HSEsol gives Zn replacing Au (Zn(Au)) (site 2 of 5) in hexagonal PtAu15 (P-6m2) (6.67% Zn doping) a density of electronic states g(E) within roughly 0.4 eV on either side of the Fermi level of 0.248 states/eV per atom. HSE03 predicts that β-BaZrF6 has a calculated energy band gap of 8.52 eV. PBEsol gives the (100) surface of tetragonal V4Al3 (I4/mmm) (4.7 Å thick layer) a workfunction of 3.72 eV. r2SCAN gives a neutral Mo-on-Co antisite in Mo4Co3 (Cmmm) (28-atom cell) a density of electronic states g(E) within roughly 0.4 eV on either side of the Fermi level of 1.002 states/eV per atom. HSE06 gives a (10-10)-oriented film of Sr2Cu3Al6 (≈13-Å-thick layer with the outermost Cu substituted by Ni, indices in the ordered crystal's lattice basis) a workfunction of 2.92 eV. HSE06 predicts that the (10-10) surface of Co5Pd (P-3m1) (6.6 Å film) (remark: doubtful: the cells may be in different spin or electronic states, so their differences needn't come from the stated change) has a workfunction of 4.36 eV. HSE06 gives a neutral missing Li atom (v(Li)) in hexagonal LiBaBi (P63/mmc) (24-site supercell) (remark: doubtful) a M_tot per cell of 0.250 μB and a highest spin moment of any atom of 0.033 μB. LDA predicts that trigonal NaGeBiTe3 (P3m1) has a calculated widest gap in the density of states around EF of 0.869 eV and a calculated occupied-unoccupied gap of 0.869 eV. BEEF-vdW predicts that the (001) surface of monoclinic MnCoPt2Ni2 (P2/m) (12.7 Å thick layer) has a workfunction of 5.14 eV. PBEsol predicts that the (10-10) surface of hexagonal HfRuGa (P-62m) (18.2 Å thick layer) has a surface energy γ of 2.50 J m⁻². HISS gives the (110) surface of Ag4CuZn5 (P4/mmm) (6.3 Å film) (remark: doubtful: it includes the strain energy of another functional's geometry) a surface energy γ of 1.08 J m⁻². rMS-RPBEl gives the (001) surface of orthorhombic Ra2PdO3 (Immm) (20.2 Å thick layer) (remark: doubtful: it includes the strain energy of another functional's geometry) a surface energy γ of 0.23 J m⁻². HSE06 gives monoclinic ordered Ge0.5625Si0.4375 (Cm) a calculated widest gap in the density of states around EF of 1.074 eV and a calculated occupied-unoccupied gap of 1.074 eV. mBEEF gives a neutral Si-on-Fe antisite in Fe2Si3 (P-3m1) (30-atom cell) a density of electronic states g(E) within roughly 0.4 eV on either side of the Fermi level of 0.410 states/eV per atom. HSE06 predicts that Rh substituting for Ti in C15 TiCo2 (Fd-3m) (1 in 8) (remark: doubtful: the average over energy may be far from the value at the Fermi level itself, and can even change the other way) has a density of electronic states g(E) within roughly 0.4 eV on either side of the Fermi level of 0.751 states/eV per atom. LDA predicts that Cd replacing Zn (Cd(Zn)) (next to 2 Au, 6 Mg and 2 Zn) in monoclinic Mg3Au2Zn4 (C2/m) (1 of 16 replaced) (remark: doubtful: it includes the strain energy of another functional's geometry) has a substitution energy E_sub of -0.47 eV. r2SCAN predicts that the (110) surface of tetragonal Sn3AsTe2 (I4/mmm) (12.1 Å thick layer) has a surface energy γ of 0.18 J m⁻². AM05 predicts that the (100) surface of orthorhombic Y2Te3 (Fddd) (8.6 Å thick layer) has an electron affinity χ of 3.88 eV. rev-vdW-DF2 predicts that a sheet of ScCl (R-3m) (3 layers) has a density of electronic states g(E) within roughly 0.2 eV on either side of the Fermi level of 1.805 states/eV per atom. r2SCAN gives a neutral P vacancy (site 2 of 3) in Ga6P3As2Sb (Pm) (24-atom cell) (remark: doubtful) a M_tot per cell of 0.333 μB and a highest spin moment of any atom of 0.030 μB. r2SCAN gives a neutral Ga-on-Ag antisite (Ga(Ag)) in tetragonal BaAgGa3 (I4mm) (25-site supercell) a density of electronic states g(E) within roughly 0.4 eV on either side of the Fermi level of 0.394 states/eV per atom. r2SCAN gives Ga replacing Al (Ga(Al)) (5-fold site) in orthorhombic LaPdAgAl2 (Cmme) (1 of 12 replaced) a lattice parameter a of 6.250 angstrom, a unit-cell parameter b of 6.255 angstrom, a unit-cell edge length c of 10.53 angstrom, an avg. dopant–NN distance (5 neighbors) of 2.555 angstrom and a relative change in volume per atom of -0.120 %. LDA gives the (110) surface of NiBi2 (Pa-3) (6.9 Å film) a workfunction of 4.38 eV. SG4 predicts that Hf3ZrSe6 (R-3) (remark: doubtful: it includes the strain energy of another functional's geometry) has a formation energy referenced to the R-3 phases of Hf2Se3 and Zr2Se3 of 2.167 meV per atom. r2SCAN+rVV10 gives Li substituting for Al in MoSi2-type Au2Al (I4/mmm) (1 in 9) a substitution energy E_sub of -0.54 eV. r2SCAN predicts that Ni substituting for Ge in TaGe2 (P3212) (1 in 18) has a substitution energy E_sub of 0.02 eV. r2SCAN+rVV10 predicts that monoclinic HPbOI (C2/m) has a mean layer spacing of 6.766 angstrom. HSE06 gives Cu replacing Ag (Cu(Ag)) in cubic AgBC4N4 (P-43m) (1 of 4 replaced) (remark: doubtful: it includes the strain energy of another functional's geometry) a substitution energy E_sub of -0.66 eV. PBEsol gives tetragonal V4N3 (I4/mmm) a density of electronic states g(E) within roughly 0.4 eV on either side of the Fermi level of 0.653 states/eV per atom. HSE06 gives cubic Co4AgSe8 (F-43m) a density of electronic states g(E) within roughly 0.4 eV on either side of the Fermi level of 0.343 states/eV per atom. r2SCAN gives monoclinic PdRh4Pt3Ag4 (Cm) an atomic volume of 15.3 Å3/atom. r2SCAN gives Ti replacing Ta (Ti(Ta)) in triclinic TaNb5As2P4 (P1) (1 of 4 replaced) a substitution energy E_sub of -0.27 eV.